Calculated properties

[HSE06 on r²SCAN geometries] amorphous InGaZnO4 of low density (5.53 g/cm³), O atom (neighbours Ga at 1.82 Å (which has 4 O), Zn at 2.04 Å (5 O), In at 2.20 Å (5 O), Zn at 2.23 Å (3 O); 2.74 Å from the defect) at interstitial H (charge -1; as H on metal; nearest metals Zn at 1.6 Å, Zn at 2.0 Å, Zn at 2.6 Å, Ga at 3.1 Å and Ga at 3.2 Å) (remark: such values missed their lab check; a learned potential made the glass; usually not the lowest form at this charge): ¹⁷O quadrupolar coupling constant C_Q = -4.43 MHz, electric-field-gradient (EFG) asymmetry η = 0.78